## LaLuN2 (R-3m, no. 166)
r2SCAN+rVV10 results
hole effective mass (harmonic mean over directions): 0.454 m₀

## Be2MgTe3 (Cc, no. 9)
r2SCAN meta-GGA results
remark: without LO-TO splitting
highest phonon wavenumber at q = 0 (without LO–TO splitting): 455 cm^-1

## Al2Pt2LaSc (P-3m1, no. 164), 8 GPa
BLYP results
density of states within about 0.2 eV of the Fermi energy: 0.679 states/eV per atom

## TaLaCa2O6 (R-3, no. 148), 5 GPa
r2SCAN meta-GGA results
ΔV/V: -3.464 %

## GaHf2In3Pd6 (Cmmm, no. 65)
r2SCAN meta-GGA results
density of states within about 0.4 eV of the Fermi energy: 0.343 states/eV per atom

## HgCd2Mg2S5 (Imm2, no. 44)
MACE-MPA-0 (machine-learned potential) results
volume per atom: 25.1 A^3/atom

## TiMoTaSe6 (P3m1)
optB88-vdW results
density of states within about 0.2 eV of the Fermi energy: 0.463 states/eV per atom

## Al2Ga3BP6 (P3m1, no. 156)
DFT (PBEsol) results
elastic modulus C13: 47.09 GPa
elastic modulus C33: 200.2 GPa
elastic modulus C44: 47.44 GPa
Poisson's ratio (Voigt–Reuss–Hill average): 0.259
Vickers hardness (empirical model): 7.976 GPa
polycrystalline longitudinal elastic wave velocity v_l: 6.928 km/s

## LiNaTe (F-43m, no. 216)
HSE06+BSE results
n(589 nm) with excitonic effects: 2.613

## ScBi3S3Te3 (Pm, no. 6)
r2SCAN+D3(BJ) results
ρ_calc: 6.514 g/cm3
mean nearest-neighbor separation: 2.785 Å
length of lattice vector a: 7.226 Å
cell parameter along the b axis: 4.089 Å
cell length c: 10.23 Å
β (conventional cell): 104.0 degrees

## AgTiMg4 (P4/mmm, no. 123)
DFT (PBEsol) results
remark: doubtful
phonon contribution to the basal-plane electrical resistivity at 300 K: 15.41 μΩ-cm
phonon-limited electrical resistivity ρ_c at 300 K: 52.09 μΩ-cm
electron-phonon interaction constant lambda: 0.321
300 K electron mean free path: 8.645 nm

## RuHf2N3 (Immm, no. 71)
r2SCAN meta-GGA results
remark: without LO-TO splitting
highest phonon wavenumber at q = 0 (without LO–TO splitting): 608 cm^-1

## InNaLi2Cl6 (R3, no. 146), (10-10) in-plane biaxial strain of -2.4%
CAM-B3LYP results
computed band gap: 8.10 eV

## Au2AgKSe2 (C2/m, no. 12)
r2SCAN meta-GGA results
remark: without LO-TO splitting
highest phonon wavenumber at q = 0 (without LO–TO splitting): 248 cm^-1

## Zn4AgAu3 (R-3m, no. 166), 5 GPa
r2SCAN meta-GGA results
ΔV/V: -3.523 %

## TaP (I41md), -2.4% uniaxial strain along [110]
r2SCAN meta-GGA results
E_strain: 12.01 meV/atom
uniaxial stress (tension positive): -10.44 GPa